According to r2SCAN+rVV10, K2Ag2SnSe4 (P2/c) has an electron density-of-states effective mass of 0.25 m_0, an effective DOS N<sub>c</sub> (T = 300 K) of 3.1e+18 cm^-3, an energy difference between the first and second conduction bands of 0.92 eV, a hole effective mass m<sub>p</sub>* of 1.3 m_0, a density of states effective mass of holes of 4.5 m_0 and an effective density of states in the valence band at 300 K of 2.4e+20 cm^-3. At the r2SCAN level, monoclinic CaAg<sub>2</sub>SiF<sub>8</sub> (P2/m, no. 10) shows an electron density-of-states effective mass of 0.64 m_0, an effective DOS N<sub>c</sub> (T = 300 K) of 1.3e+19 cm^-3, an energy difference between the first and second conduction bands of 2.89 eV, a hole effective mass m<sub>p</sub>* of 8.8 m_0, a density of states effective mass of holes of 15 m_0 and an effective density of states in the valence band at 300 K of 1.4e+21 cm^-3. According to r2SCAN+U, KNiIrF6 (Imma) has an electron density-of-states effective mass of 10 m_0, an effective DOS N<sub>c</sub> (T = 300 K) of 8.4e+20 cm^-3, a separation between the lowest conduction band and the next one of the same spin of 0.56 eV, a hole effective mass m<sub>p</sub>* of 6.5 m_0, a density of states effective mass of holes of 11 m_0 and an effective density of states in the valence band at 300 K of 9.5e+20 cm^-3. At the r2SCAN level, orthorhombic AgCrTiSe<sub>4</sub> (Ima2, no. 46) shows an electron density-of-states effective mass of 2.4 m_0, an effective DOS N<sub>c</sub> (T = 300 K) of 9.1e+19 cm^-3, a separation between the lowest conduction band and the next one of the same spin of 0.00 eV, a hole effective mass m<sub>p</sub>* of 0.49 m_0, a density of states effective mass of holes of 0.90 m_0 and an effective density of states in the valence band at 300 K of 2.1e+19 cm^-3. According to r2SCAN+rVV10, rhombohedral BiSbSeBr (R-3m, no. 166) has an electron density-of-states effective mass of 0.26 m_0, an effective DOS N<sub>c</sub> (T = 300 K) of 3.3e+18 cm^-3, an energy difference between the first and second conduction bands of 0.36 eV, a hole effective mass m<sub>p</sub>* of 1.5 m_0, a density of states effective mass of holes of 5.2 m_0 and an effective density of states in the valence band at 300 K of 3e+20 cm^-3. At the r2SCAN+rVV10 level, tetragonal BeSnSb<sub>2</sub> (I-42d, no. 122) shows an electron density-of-states effective mass of 0.48 m_0, an effective DOS N<sub>c</sub> (T = 300 K) of 8.4e+18 cm^-3, an energy difference between the first and second conduction bands of 0.00 eV, a hole effective mass m<sub>p</sub>* of 0.24 m_0, a density of states effective mass of holes of 0.58 m_0 and an effective density of states in the valence band at 300 K of 1.1e+19 cm^-3. At the r2SCAN+rVV10 level, NbOI2Br (C2) shows an electron density-of-states effective mass of 10 m_0, an effective DOS N<sub>c</sub> (T = 300 K) of 8.4e+20 cm^-3, an energy difference between the first and second conduction bands of 0.04 eV, a hole effective mass m<sub>p</sub>* of 2.0 m_0, a density of states effective mass of holes of 3.7 m_0 and an effective density of states in the valence band at 300 K of 1.8e+20 cm^-3. At the r2SCAN+U level, TlFe(SO4)2 (R-3) shows an electron density-of-states effective mass of 15 m_0, an effective DOS N<sub>c</sub> (T = 300 K) of 1.5e+21 cm^-3, a separation between the lowest conduction band and the next one of the same spin of 0.00 eV, a hole effective mass m<sub>p</sub>* of 6.3 m_0, a density of states effective mass of holes of 14 m_0 and an effective density of states in the valence band at 300 K of 1.3e+21 cm^-3. At the r2SCAN level, orthorhombic Mg<sub>2</sub>(BO<sub>3</sub>)F (Pnma, no. 62) shows an electron density-of-states effective mass of 0.48 m_0, an effective DOS N<sub>c</sub> (T = 300 K) of 8.3e+18 cm^-3, an energy difference between the first and second conduction bands of 1.36 eV, a hole effective mass m<sub>p</sub>* of 9.4 m_0, a density of states effective mass of holes of 18 m_0 and an effective density of states in the valence band at 300 K of 2e+21 cm^-3. At the r2SCAN level, tetragonal RaAg<sub>2</sub>GeS<sub>4</sub> (I-42m, no. 121) shows an electron density-of-states effective mass of 0.23 m_0, an effective DOS N<sub>c</sub> (T = 300 K) of 2.7e+18 cm^-3, an energy difference between the first and second conduction bands of 2.20 eV, a hole effective mass m<sub>p</sub>* of 0.65 m_0, a density of states effective mass of holes of 0.64 m_0 and an effective density of states in the valence band at 300 K of 1.3e+19 cm^-3. At the r2SCAN+rVV10 level, orthorhombic Cs<sub>2</sub>NaInBi<sub>2</sub> (Ibam, no. 72) shows an electron density-of-states effective mass of 0.12 m_0, an effective DOS N<sub>c</sub> (T = 300 K) of 1e+18 cm^-3, an energy difference between the first and second conduction bands of 0.12 eV, a hole effective mass m<sub>p</sub>* of 0.67 m_0, a density of states effective mass of holes of 0.96 m_0 and an effective density of states in the valence band at 300 K of 2.4e+19 cm^-3. According to r2SCAN+rVV10, tetragonal Cs<sub>2</sub>SnIBrCl<sub>2</sub> (I4mm, no. 107) has an electron density-of-states effective mass of 0.79 m_0, an effective DOS N<sub>c</sub> (T = 300 K) of 1.8e+19 cm^-3, an energy difference between the first and second conduction bands of 0.00 eV, a hole effective mass m<sub>p</sub>* of 0.25 m_0, a density of states effective mass of holes of 0.82 m_0 and an effective density of states in the valence band at 300 K of 1.9e+19 cm^-3. According to r2SCAN, monoclinic Cu<sub>2</sub>TiS<sub>3</sub> (C2/m, no. 12) has an electron density-of-states effective mass of 2.6 m_0, an effective DOS N<sub>c</sub> (T = 300 K) of 1e+20 cm^-3, an energy difference between the first and second conduction bands of 0.39 eV, a hole effective mass m<sub>p</sub>* of 0.89 m_0, a density of states effective mass of holes of 1.8 m_0 and an effective density of states in the valence band at 300 K of 6.3e+19 cm^-3. At the r2SCAN level, monoclinic Er<sub>5</sub>(BO<sub>3</sub>)<sub>2</sub>F<sub>9</sub> (C2/c, no. 15) shows an electron density-of-states effective mass of 0.95 m_0, an effective DOS N<sub>c</sub> (T = 300 K) of 2.3e+19 cm^-3, an energy difference between the first and second conduction bands of 0.36 eV, a hole effective mass m<sub>p</sub>* of 6.5 m_0, a density of states effective mass of holes of 12 m_0 and an effective density of states in the valence band at 300 K of 1e+21 cm^-3. At the r2SCAN level, tetragonal BaSrTi<sub>2</sub>O<sub>6</sub> (BST50) (P4/mmm, no. 123) shows an electron density-of-states effective mass of 2.5 m_0, an effective DOS N<sub>c</sub> (T = 300 K) of 9.8e+19 cm^-3, an energy difference between the first and second conduction bands of 0.00 eV, a hole effective mass m<sub>p</sub>* of 1.9 m_0, a density of states effective mass of holes of 5.8 m_0 and an effective density of states in the valence band at 300 K of 3.5e+20 cm^-3. At the r2SCAN level, Ca2NdBiO6 (R3) shows an electron density-of-states effective mass of 0.77 m_0, an effective DOS N<sub>c</sub> (T = 300 K) of 1.7e+19 cm^-3, an energy difference between the first and second conduction bands of 3.15 eV, a hole effective mass m<sub>p</sub>* of 7.0 m_0, a density of states effective mass of holes of 18 m_0 and an effective density of states in the valence band at 300 K of 1.9e+21 cm^-3. According to r2SCAN, triclinic ZnGa<sub>2</sub>TeS<sub>3</sub> (P1, no. 1) has an electron density-of-states effective mass of 0.23 m_0, an effective DOS N<sub>c</sub> (T = 300 K) of 2.9e+18 cm^-3, an energy difference between the first and second conduction bands of 0.84 eV, a hole effective mass m<sub>p</sub>* of 0.75 m_0, a density of states effective mass of holes of 1.8 m_0 and an effective density of states in the valence band at 300 K of 6.2e+19 cm^-3. At the r2SCAN level, triclinic SrSeO<sub>3</sub> (strontium selenite) (P1, no. 1) shows an electron density-of-states effective mass of 3.9 m_0, an effective DOS N<sub>c</sub> (T = 300 K) of 2e+20 cm^-3, an energy difference between the first and second conduction bands of 0.07 eV, a density of states effective mass of holes of 16 m_0, an effective density of states in the valence band at 300 K of 1.7e+21 cm^-3 and a ΔE(VB1–VB2) of 0.12 eV. At the r2SCAN+rVV10 level, monoclinic Na<sub>2</sub>LiGaI<sub>4</sub> (P2/m, no. 10) shows an electron density-of-states effective mass of 0.83 m_0, an effective DOS N<sub>c</sub> (T = 300 K) of 1.9e+19 cm^-3, an energy difference between the first and second conduction bands of 0.28 eV, a hole effective mass m<sub>p</sub>* of 1.3 m_0, a density of states effective mass of holes of 3.3 m_0 and an effective density of states in the valence band at 300 K of 1.5e+20 cm^-3. According to r2SCAN, Ce2US6 (Immm, orthorhombic) has an electron density-of-states effective mass of 14 m_0, an effective DOS N<sub>c</sub> (T = 300 K) of 1.3e+21 cm^-3, a separation between the lowest conduction band and the next one of the same spin of 0.00 eV, a hole effective mass m<sub>p</sub>* of 15 m_0, a density of states effective mass of holes of 11 m_0 and an effective density of states in the valence band at 300 K of 9.8e+20 cm^-3. At the r2SCAN+U level, tetragonal CaMg<sub>14</sub>CoO<sub>16</sub> (P4/mmm, no. 123) shows an electron density-of-states effective mass of 21 m_0, an effective DOS N<sub>c</sub> (T = 300 K) of 2.4e+21 cm^-3, a separation between the lowest conduction band and the next one of the same spin of 0.91 eV, a hole effective mass m<sub>p</sub>* of 13 m_0, a density of states effective mass of holes of 12 m_0 and an effective density of states in the valence band at 300 K of 9.8e+20 cm^-3. At the r2SCAN level, monoclinic BaLaAlO<sub>4</sub> (P2<sub>1</sub>/m, no. 11) shows an electron density-of-states effective mass of 2.1 m_0, an effective DOS N<sub>c</sub> (T = 300 K) of 7.7e+19 cm^-3, an energy difference between the first and second conduction bands of 0.71 eV, a hole effective mass m<sub>p</sub>* of 2.5 m_0, a density of states effective mass of holes of 4.8 m_0 and an effective density of states in the valence band at 300 K of 2.6e+20 cm^-3. According to r2SCAN, double perovskite strontium copper tungstate has an electron density-of-states effective mass of 7.0 m_0, an effective DOS N<sub>c</sub> (T = 300 K) of 4.7e+20 cm^-3, a separation between the lowest conduction band and the next one of the same spin of 1.50 eV, a hole effective mass m<sub>p</sub>* of 1.8 m_0, a density of states effective mass of holes of 6.1 m_0 and an effective density of states in the valence band at 300 K of 3.8e+20 cm^-3. According to r2SCAN, rhombohedral Ca<sub>3</sub>CrTa<sub>3</sub>N<sub>8</sub> (R-3m, no. 166) has an electron density-of-states effective mass of 0.64 m_0, an effective DOS N<sub>c</sub> (T = 300 K) of 1.3e+19 cm^-3, a separation between the lowest conduction band and the next one of the same spin of 0.02 eV, a hole effective mass m<sub>p</sub>* of 1.0 m_0, a density of states effective mass of holes of 1.0 m_0 and an effective density of states in the valence band at 300 K of 2.6e+19 cm^-3.